* FePd4 [I4/m]: r2SCAN+rVV10 density of states within about 0.4 eV of the Fermi level 0.837 states/eV per atom, spin polarisation near the Fermi level -50.06 %, largest spin moment on one atom 3.567 μB
* hexagonal Sb2Te [P-3m1], Se_Te (3-fold site), 16.7% Se: HSE03 (remark: doubtful) density of states within about 0.4 eV of the Fermi level 0.127 states/eV per atom
* hexagonal Y3InN2 [P6_3/mmc], neutral Y_In, 36-atom cell: TASK density of states within about 0.4 eV of the Fermi level 0.411 states/eV per atom
* monoclinic InAl5N5P [Cm], neutral P_N (site 4 of 5), 36-atom cell: GGA-PBEsol density of states within about 0.4 eV of the Fermi level 0.032 states/eV per atom
* monoclinic SnSi6CGe6 [Cm], P_Ge (site 6 of 6), 1 in 18: LDA density of states within about 0.4 eV of the Fermi level 0.077 states/eV per atom
* monoclinic Ti3Ta2C4 [C2/m], Nb_Ta, 1 in 6: GGA-PBEsol density of states within about 0.4 eV of the Fermi level 0.331 states/eV per atom
* monoclinic ordered VPtS0.5Se3.5 [Pm], I_Se (site 2 of 7), 1 in 14: LDA density of states within about 0.4 eV of the Fermi level 0.506 states/eV per atom, spin polarisation near the Fermi level 36.18 %, net spin moment of the cell 4.374 μB, largest spin moment on one atom 1.195 μB
* SrCuSi3 [I4mm]: GGA-PBEsol density of states within about 0.4 eV of the Fermi level 0.227 states/eV per atom